8-formula-unit perovskite SrHfO3 cell containing 2 N in place of O and 1 vacant O site, minimum-energy configuration among those examined, symmetry P1, at zero applied stress | r2SCAN+rVV10 (remark: not checked against measurements) | relative contribution of N orbitals to the VB edge 0.50 | relative contribution of O orbitals to the VB edge 0.35 | relative contribution of Hf orbitals to the VB edge 0.07 | relative contribution of Sr orbitals to the VB edge 0.07 | CBM Hf fraction 0.50 | CBM Sr fraction 0.21
amorphous mixed oxide of indium, gallium and zinc in the atomic proportions 4:1:1, nearest metal to an H on metal at interstitial H (charge -1) | HSE06 ΔSCF on r2SCAN geometries (remark: not checked against measurements; a learned potential made the glass; without the cell's charged background, about 0.2 eV higher per unit of positive charge; some sites aren't minima in HSE06; some sites include a lasting rearrangement of the glass; most sites probably have a lower form) | ΔEB(In 3d) relative to the In average in the defect-free film (mean of 11 sites where the atom is In) -0.12 eV | In 3d CLS (min. of 11 In sites, site BE minus average In BE in the defect-free film) -0.45 eV | In 3d core-level binding energy shift relative to the In average in the defect-free film (maximum over 11 sites where the atom is In) 0.18 eV | ΔEB(In 3d) averaged over the 5 sites with a first coordination shell of 4 O and 1 H, measured from the mean In value in the film without defects -0.09 eV | ΔEB(In 3d) averaged over the 6 sites with a first coordination shell of 5 O and 1 H, measured from the mean In value in the film without defects -0.15 eV
a shorted capacitor of wurtzite AlN (0001) between Nb-ended NbN(111) electrodes, 8 cation planes thick, rock-salt NbN strained to fit the film, abrupt single-domain model | r2SCAN+rVV10 (remark: not checked against measurements; an electrode reconstructed) | out-of-plane polarization change ΔPz from the layered hexagonal phase to the film-center structure at zero field 133.8 μC cm⁻² | displacement field D in the middle of the film 132.6 μC cm⁻² | perpendicular strain ε⊥ at the centre of the film, measured from bulk with the same in-plane lattice -0.1 %
amorphous Si3N4 with 4.3 NH2 and 4.3 NH per nm², carrying the product of N-H* + Mo(NtBu)2(NMe2)2 → N-Mo(NtBu)2(NMe2)* + HNMe2, H2 adsorbed, in-plane cell area 2.33 nm² | r2SCAN+rVV10 (remark: one patch of a glass that a learned potential made; the slab has a lower form) | closest H···Mo contact, H of the molecule to Mo of the surface 3.37 angstrom | net Bader charge on the adsorbed molecule -0.01 e
amorphous Al2O3 with 7.2 F per nm², Si atom (bonded to 3 H and N) of intact adsorbed SiH3(NiPr2), coverage 0.90 per nm² | r2SCAN+rVV10 (remark: one small patch, and a learned potential made the glass; the surface is metastable, as it has a lower form; a bond of the surface opens) | minimum bond distance r_min(Si–H) 1.47 angstrom | length of the longest silicon–hydrogen bond 1.48 angstrom | bond length d(Si-N) 1.81 angstrom | vertical distance above the highest heavy atom of the adsorbate-free surface 0.7 angstrom
free-standing monolayer h-BN with a four-atom hole (one N and its three neighbours) whose 6 rim atoms each carry one H, plus one adsorbed Zn atom | rev-vdW-DF2 on r2SCAN+rVV10 geometries (remark: the same calculation in r2SCAN+rVV10 missed its lab check) | binding energy at the most stable site, relative to the free atom (positive = bound) 0.16 eV | transition-state energy for penetration relative to the free atom 1.52 eV | most favorable site energy, adatom on the perfect sheet as reference -0.04 eV | ETS for penetration vs. adatom on the pristine sheet 1.64 eV
BSG (Si30B8O72, B:Si = 4:15), reaction Si-O + HF → Si-F + H-O of one molecule with one Si-O bond, transition state of the reaction at one 1.63 Å bond chosen for a low-energy saddle point, where the Si under attack has 4 O neighbours and the leaving O has 2 Si, its other bond lying at 133° to this one | r2SCAN+rVV10 (remark: the glass is a bond-switching model) | Bader effective charge of the Si being attacked 3.26 e | leaving O Bader charge -1.56 e | Bader charge on the F atom of the molecule -0.81 e | QTAIM charge of the transferred H atom 0.69 e
the reaction Al(C2H5)2I* → Al(C2H5)2* + I* on Al-terminated θ-CuAl2(001) | RPBE//rev-vdW-DF2 (remark: the top lies below the separated reactants or products) | activation energy (Ea) relative to the adsorbed reactant state 0.20 eV | transition-state energy relative to the gas-phase reactant -0.36 eV
amorphous mixed oxide of indium, gallium and zinc in the atomic proportions 2:1:2, Zn atom (bonded to 5 O; 2.37 Å from the defect) at interstitial H (charge +1; as a hydroxyl; nearest metals Ga at 2.3 Å, Zn at 2.4 Å, Ga at 2.5 Å, Ga at 2.9 Å and In at 3.3 Å) | HSE06 on r2SCAN geometries (remark: such values missed their lab check; a learned potential made the glass; includes a lasting rearrangement of the glass) | ⁶⁷Zn quadrupole coupling C_Q (eQV_zz/h) -11.0 MHz
Cu adatom on Cu(111), ε_biax = +1.5% | PBEsol (remark: the same calculation in r2SCAN+rVV10 missed its lab check on metal adatoms) | E_ads (vs. isolated atom, negative = bound) -3.125 eV
diamond cubic elemental silicon (Fd-3m), Mn interstitial, charge +2, spin 5/2, about Td symmetry, nucleus: Si with 4 Si at 2.35 to 2.36 Å, 4.54 Å from the atom with the most spin, mean of 12 alike | HSE06 (remark: the isotropic part lacks core polarization) | A_iso(²⁹Si) -1.06 MHz | anisotropic HF interaction constant b for ²⁹Si (defined by A∥ = a + 2b) -0.24 MHz
host O atom near the interface of a-Al2O3 on a-InGa3Zn2O8, 6.3 Å into the amorphous InGa3Zn2O8 from interface 1, total charge +1, reaction: O-H → H on another O, sought towards the channel's middle | HSE06 (remark: one path at one site in one model; not checked against measurements) | ΔE‡ (forward) 0.75 eV | barrier height for the reverse reaction 0.58 eV | total-energy change from initial to final state 0.17 eV
bimolecular oxidative-addition reaction between CuCl(g) and HI(g) producing CuHClI(g) | r2SCAN-D4//ωB97X-D3(BJ) (remark: the same calculation in ωB97M-V missed its lab check on activation energies) | enthalpy of activation at 298 K (triplet pathway, from separated reactants) 157.7 kJ mol⁻¹
aqueous [Cr(C2O4)(H2O)4]⁺, octahedral, quartet, ligand bound by 2 carboxyl O; ligand, in any protonation state: oxalate | B3LYP-D4/C-PCM with no outer waters | highest normal-mode frequency (harmonic) 3796 cm-1
gas-phase dissociative ionization e⁻ + disilazane → SiH3NH + SiH3⁺ + 2 e⁻ | ωB97M-V//ωB97X-D3(BJ) (remark: not checked against measurements) | thermochemical threshold at 0 K 12.63 eV
SiCl4 adsorbed on the Si-terminated (10-11) surface of hexagonal MoSi2 | detailed balance with unit sticking on rev-vdW-DF2 (remark: this method missed its lab check on binding energies) | desorption rate constant at 200 °C, log10(k/s⁻¹) 11.8 | desorption rate constant at 300 °C, log10(k/s⁻¹) 12.4 | desorption rate constant at 400 °C, log10(k/s⁻¹) 12.7
Rh(211) with adsorbed CH3C(CH2)OH | r2SCAN+rVV10//rev-vdW-DF2 (remark: the same calculation in rev-vdW-DF2 missed its lab check on binding energies; the slab's lower magnetic state isn't used) | adsorption free energy in the harmonic approximation at 200 °C and 10 Pa -0.77 eV | adsorption free energy in the harmonic approximation at 300 °C and 10 Pa -0.50 eV | adsorption free energy in the harmonic approximation at 400 °C and 10 Pa -0.24 eV
α-cristobalite SiO2(101) with a single-silanol density of 4.9 nm⁻², band of the bend of OH bonded to Mo (one mode per cell) at the reacting site after the step O-MoCl4* + H2O + H2O → O-MoCl3(OH)* + HCl + H2O (earlier: MoCl5 binds at O-H and loses Cl as HCl), 1.6 nm² per periodic cell | r2SCAN+rVV10 (remark: not checked against measurements; the product may have lower forms) | IR intensity per cell from the dynamic dipole normal to the surface 32 km/mol
HfB2 (P6/mmm), Cu migration by the vacancy mechanism, on Hf's site, paired with a vacancy of Hf | PBEsol on r2SCAN geometries (remark: not checked against measurements; an upper bound; activation energies built on it missed their lab check) | migration barrier within the (001) plane 4.61 eV | upper-bound activation energy for migration in three dimensions 8.83 eV | highest transition-state energy among the impurity hops, referenced to the ground-state impurity–vacancy complex 0.19 eV
Al0.75Sc0.25N with dual cation substitution by Zn (2.08%) and Si (2.08%) in the layered-hexagonal (h-BN-type) phase, layers held planar, fully relaxed Al34Sc12SiZnN48 supercell, one special quasi-random structure | PBEsol (remark: not checked against measurements) | ΔE vs. wurtzite (B4) 84.5 meV per formula unit
an O vacancy with added 2 F near the interface of amorphous HfO2 on amorphous In2O3, 1.0 Å into the amorphous HfO2 from interface 1 | r2SCAN (remark: one site in one model; a lower structure may be missing; not checked against measurements) | total energy gain from adding 2 free F atoms, with the Fermi level at the top of the valence band of amorphous In2O3 6.75 eV | total binding energy with respect to 2 isolated F atoms (positive = stable), Fermi level at the middle of the a-In2O3 band gap 7.88 eV | total binding energy with respect to 2 isolated F atoms (positive = stable), Fermi level at the a-In2O3 conduction band edge 9.00 eV
Ta(NtBu)(NEt2)3 adsorbed on W(110), with half a layer of O in threefold hollows (2×1), coverage 0.59 per nm², intact | r2SCAN+rVV10 (remark: not checked against measurements) | electronic adsorption energy ΔE_ads, exothermic negative -1.80 eV
the gas-phase dissociative ionization e⁻ + YCl2(NEtMe) → YCl(NEtMe)⁺ (rearranged) + Cl + 2 e⁻ | r2SCAN-D4//ωB97X-D3(BJ) (remark: not checked against measurements) | thermochemical threshold at 0 K 10.88 eV
amorphous mixed oxide of indium, gallium and zinc in the atomic proportions 1:3:2, O atom (neighbours Ga at 1.82 Å (which has 4 O), Ga at 1.83 Å (4 O), Zn at 2.06 Å (4 O); 3.9 Å from the defect) at an O vacancy (charge 0; the missing O was bonded to 1 In, 1 Ga and 1 Zn; nearest metals Zn at 1.7 Å, In at 2.0 Å, Ga at 2.6 Å, Zn at 3.2 Å and Ga at 3.6 Å) | LAK with a full core hole on r2SCAN geometries (remark: such values missed their lab check; a learned potential made the glass) | O K-edge NEXAFS onset shift referenced to the same atom without the defect -0.10 eV | O K-edge NEXAFS centroid shift referenced to the same atom without the defect 0.13 eV
Ca-substituted Pbca Hf0.5Zr0.5O2 (antipolar orthorhombic), Ca/(all cations) = 3.12%, compensating O vacancy site fraction = 1.56%, in-plane lattice fixed to the polar phase's (001) plane at +2% biaxial strain, most stable orientation of this phase, one Zr16Hf15CaO63 special quasirandom structure | HSE06 on r2SCAN+rVV10 geometries (remark: not checked against measurements) | ΔE_HOMO relative to the polar Pca2_1 film, aligned at the anions -0.11 eV | lowest unoccupied level relative to that of the polar Pca21 film, aligned at the anions 0.37 eV
polar orthorhombic HfO2 doped with 75% Zr (cation-site basis), dopant-ordered by filling adjacent cation planes perpendicular to the Pca2_1 c axis in turn, fully relaxed Zr24Hf8O64 supercell | r2SCAN | lattice constant a 5.276 angstrom | b 5.061 angstrom | cell length c 5.088 angstrom
reaction Ir(MeCp)(cod)* → Ir(MeCp)* + cod* on Ir(111), cod: 1,5-cyclooctadiene | harmonic transition-state theory on r2SCAN+rVV10//rev-vdW-DF2 (remark: the same calculation in rev-vdW-DF2 missed its lab check on barriers; DFT didn't follow the whole path) | log10 of the forward rate constant in s⁻¹ at 200 °C -3.5 | log10 of the forward rate constant in s⁻¹ at 300 °C -0.5 | log10 of the forward rate constant in s⁻¹ at 400 °C 1.6 | log10 of the backward rate constant in site⁻¹ s⁻¹ at 300 °C and unit coverages -22.3 | log10 of the reaction probability per incident gas molecule at 300 °C -4.0
SF4 adsorbed on the clean anatase TiO2(101) surface, coverage 0.86 per nm², reacted: split into SF3 (on O) and F (on Ti), 1 S-F bond opened | r2SCAN+rVV10 | nonlocal correlation contribution to the adsorption energy (dispersion) -0.29 eV
Mo(110) with adsorbed Mo(C6H6)(CO) | rev-vdW-DF2 (remark: close to its periodic image, so may depend on the cell's size) | C–H bond length in the adsorbate 1.14 angstrom | C–O bond length in the adsorbate 1.32 angstrom
threefold-coordinated Si atom with one dangling bond and three Si neighbours, near the interface between HfO2 and Si(001), 0.7 Å into the Si from interface 2, the lower (001) face of Si against HfO2, total charge 0, reaction: Si• + HCl → Si-Cl + H | HISS (remark: one path at one site in one model; the bonds that change differ from those named; the released atom ends up bonded, not free; an end point may not be fully relaxed; the products have a lower arrangement; not checked against measurements) | barrier height for the reverse reaction 1.25 eV | total-energy change from initial to final state -1.06 eV
second transition state for Ga–As bond cleavage in Ga(OH)2(H2O)-AsH2 (GaAs cluster model) by H3PO4 in aqueous solution, no further explicit waters, etchant at 1 mol/L, a path on which the metal first binds the new group; at this point: 3 H transfers | ωB97M-V/SMD//B3LYP-D4 | Wiberg bond index (WBI) for the Ga-As bond to the departing group 0.81 | q_IAO(central Ga) 1.15 e | IAO charge q(As) of the leaving atom 0.12 e
interstitial H in amorphous In-Zn oxide (In:Zn = 1:3), 153-atom sample no. 4, Fermi level at the conduction band minimum, against ½H2 | DD-PBE0 (remark: a learned potential made the glass; not checked against measurements) | E_form (q = +1, most stable site) -0.63 eV | defect formation energy at the lowest-energy site (q = -1, only the hydride counted for q = -1) 0.76 eV